{"compound": "Ta2Si3C5", "space_group": "P3m1", "method": "rev-vdW-DF2", "density of states within about 0.2 eV of the Fermi level [states/eV per atom]": 0.210}